DFT results

Task: estimate the r2SCAN result for Cu2ZnIn2S5 in C2221.
Answer: V/N 20.9 Å³ per atom

Task: estimate the r2SCAN result for the (010) surface of Ti3CSb in Cmcm (remark: on the first side of (010), next to Ti).
Answer: r2SCAN activation energy for dissociation of adsorbed H₂ 0.07 eV, energy of dissociatively adsorbed H₂ with adjacent fragments, using the r²SCAN functional -1.45 eV and r2SCAN TS energy for H₂ dissociation relative to the gas-phase molecule and clean surface -0.26 eV

Task: estimate the r2SCAN result for sulvanite Cu₃VS₄ (temperature: 300, doping: 20).
Answer: electron m*_cond at n = 10²⁰ cm⁻³ and 300 K 2.29 m_0, Fermi surface complexity factor at 300 K for an electron concentration of 10²⁰ cm⁻³ 2.5, power factor S²σ at optimal electron doping at 300 K for a relaxation time of 10 fs 14.9 μW/(cm K²), (S²σ)_max for electron doping along the highest-PF axis (CRTA, τ = 10 fs, T = 300 K) 14.9 μW/(cm K²), n-type power factor anisotropy at 300 K (best-axis peak over worst-axis value at the same doping) 1.0 and hole m*_cond at p = 10²⁰ cm⁻³ and 300 K 0.89 m_0

Task: estimate the the study of adsorption in HSE06+D4 (starting from r2SCAN+rVV10's structures) result for a (110)-oriented surface of Tl₂CdGeTe₄ in I-42m.
Answer: HSE06-D4 adsorption energy of CO -0.25 eV

Q: What does r2SCAN+rVV10 give for the (103) surface of Zn2TeS in I-42d?
A: The specific surface energy is 0.65 J/m^2.

Q: What does r2SCAN give for the (11-1) surface of Co4Ga13 in C2/m (remark: on (11−1), next to Co and Ga)?
A: The r2SCAN activation energy for dissociation of adsorbed N₂ is 3.38 eV, the energy of dissociatively adsorbed N₂ with adjacent fragments, using the r²SCAN functional is 0.82 eV and the r2SCAN TS energy for N₂ dissociation relative to the gas-phase molecule and clean surface is 2.329 eV.

Task: estimate the RPBE result for the (0001) surface of CoTiO3 in R-3.
Answer: ΔE_ads of undissociated CO₂ at the RPBE level -0.08 eV

Task: estimate the r2SCANh result for Ag₁₆Zn₈SnSi₇O₃₂ in P1.
Answer: V/N 13.2 Å³ per atom